DFT (r2SCAN) predicts that a freestanding 1.94-nm-diameter nanowire oriented along the [110] direction of cobalt disilicide (space group Fm-3m, #225) (longitudinal transport at 300 K, one 89-atom Co30Si59 unit per period, from projections onto atom-centered spheres) (remark: its moments are unsure; another spin state competes) has a relative contribution of under-coordinated atoms to the ballistic conductance of 58.0 %.

DFT (r2SCAN) predicts that a free-standing 0.52 nm thick (010) film of PdSi (space group Pnma) (3 atomic layers, 300 K, current along [100], by projection on atomic spheres) has a ballistic conductance projected onto layer 1 from the top (Pd + Si), normalized to the total of 35.5 % and a ballistic conductance projected onto layer 2 from the top (Pd + Si), normalized to the total of 29.0 %.

DFT (r2SCAN) predicts that a freestanding 1-nm-diameter nanowire oriented along the [0001] direction of rhenium (space group P63/mmc, #194) (resolved by projection on spheres around the atoms, axial current, 300 K, 24 atoms in the 1D unit cell) has a relative contribution of under-coordinated atoms to the ballistic conductance of 81.0 %.

DFT (r2SCAN) gives a self-supporting film (orientation (001), thickness 2.14 nm) of Ru2Al3 (space group I4/mmm, #139) (15 atomic layers, Al termination top and bottom, bulk-truncated d12(Al–Ru) = 1.26 Å, 300 K, I ∥ [010], site-projected within atomic spheres) a fraction of the ballistic conductance carried by layer 7 from the top (Ru) of 16.0 % and a fraction of the ballistic conductance carried by layer 8 from the top (Al) of 0.8 %.

DFT (r2SCAN) predicts that a free-standing 0.4 nm thick (001) film of Pt2Si (space group I4/mmm) (3 atomic layers, both faces Si-terminated, 300 K, current along [010], by projection on atomic spheres) has a fraction of the ballistic conductance carried by layer 1 from the top (Si) of 18.0 % and a fraction of the ballistic conductance carried by layer 2 from the top (Pt) of 64.1 %.

DFT (r2SCAN) predicts that a self-supporting film (orientation (0001), thickness 0.71 nm) of tungsten carbide (space group P-6m2, #187) (5 atomic planes, W termination on each side, ordered N adsorption on the top surface at 6.8 atoms nm⁻², [11-20] transport at 300 K, from projections onto atom-centered spheres) has a proportion of the total ballistic conductance G_bal in the nitrogen adlayer of 6.4 %, a fraction of the ballistic conductance carried by layer 1 from the top (W) of 38.0 %, a fraction of the ballistic conductance carried by layer 2 from the top (C) of 3.1 %, a fraction of the ballistic conductance carried by layer 3 from the top (W) of 14.9 %, a fraction of the ballistic conductance carried by layer 4 from the top (C) of 3.8 % and a fraction of the ballistic conductance carried by layer 5 from the top (W) of 33.8 %.

DFT (r2SCAN) predicts that a self-supporting film (orientation (101), thickness 3.09 nm) of Os2Al3 (space group I4/mmm, #139) (51 atomic planes thick, aluminum outermost on each side, initially 0.59 Å from the aluminum plane beneath, conduction along [010] at 300 K, decomposed by atomic-sphere weights) (remark: magnetic here, unlike the bulk, perhaps spuriously; functionals differ widely on its moments) has a fraction of the ballistic conductance carried by layer 31 from the top (Al) of 0.2 %, a fraction of the ballistic conductance carried by layer 32 from the top (Al) of 0.4 %, a fraction of the ballistic conductance carried by layer 33 from the top (Os) of 4.7 %, a fraction of the ballistic conductance carried by layer 34 from the top (Os) of 4.4 %, a fraction of the ballistic conductance carried by layer 35 from the top (Al) of 0.4 % and a fraction of the ballistic conductance carried by layer 36 from the top (Al) of 0.2 %.

DFT (r2SCAN) predicts that a self-supporting film (orientation (112), thickness 0.66 nm) of niobium phosphide (space group I41md, #109) (6 atomic planes, asymmetric terminations, Nb-terminated upper surface with an ordered array of 3.4 Cl adatoms per nm², 300 K, current parallel to [1-10], site-projected within atomic spheres) (remark: magnetic here, unlike the bulk, perhaps spuriously; functionals differ widely on its moments) has a fraction of the ballistic conductance carried by layer 6 from the top (P) of 3.0 %.

DFT (r2SCAN) gives a free-standing 2.32 nm thick (0001) film of VSi2 (space group P6222) (11 atomic layers, 300 K, current along [11-20], by projection on atomic spheres) (remark: magnetic here, unlike the bulk, perhaps spuriously) a ballistic conductance projected onto layer 7 from the top (V + Si), normalized to the total of 9.6 %, a ballistic conductance projected onto layer 8 from the top (V + Si), normalized to the total of 11.0 %, a ballistic conductance projected onto layer 9 from the top (V + Si), normalized to the total of 10.2 %, a ballistic conductance projected onto layer 10 from the top (V + Si), normalized to the total of 6.9 % and a ballistic conductance projected onto layer 11 from the top (V + Si), normalized to the total of 7.2 %.

DFT (r2SCAN) gives a self-supporting film (orientation (110), thickness 3.11 nm) of copper dialuminide (space group I4/mcm, #140) (29 atomic layers, Al termination on both faces, as-cut d12 = 1.35 Å to the subsurface Al layer, ordered N overlayer on the top face, coverage 4.9 atoms nm⁻², T = 300 K, I ∥ [001], atomic-sphere projection) a fraction of the ballistic conductance carried by layer 18 from the top (Al) of 1.6 %, a fraction of the ballistic conductance carried by layer 19 from the top (Cu) of 8.4 %, a fraction of the ballistic conductance carried by layer 20 from the top (Al) of 1.6 %, a fraction of the ballistic conductance carried by layer 21 from the top (Al) of 3.2 %, a fraction of the ballistic conductance carried by layer 22 from the top (Al) of 1.6 % and a fraction of the ballistic conductance carried by layer 23 from the top (Cu) of 7.9 %.

DFT (r2SCAN) predicts that a self-supporting film (orientation (110), thickness 1.06 nm) of OsAl (space group Pm-3m, #221) (decomposed using atomic-sphere projections, conduction along [001] at 300 K, film of 5 atomic planes) has a ballistic conductance projected onto layer 1 from the top (Al + Os), normalized to the total of 23.3 %, a ballistic conductance projected onto layer 2 from the top (Al + Os), normalized to the total of 19.6 % and a ballistic conductance projected onto layer 3 from the top (Al + Os), normalized to the total of 14.0 %.

DFT (r2SCAN) predicts that a self-supporting film (orientation (001), thickness 2.93 nm) of tantalum arsenide (space group I41md, #109) (20 atomic layers thick, inequivalent surfaces, Ta termination on top, 300 K, current along the low-conductivity in-plane <100> axis, atomic-sphere projection) (remark: magnetic here, unlike the bulk, perhaps spuriously) has a fraction of the ballistic conductance carried by layer 19 from the top (Ta) of 7.3 % and a fraction of the ballistic conductance carried by layer 20 from the top (As) of 9.1 %.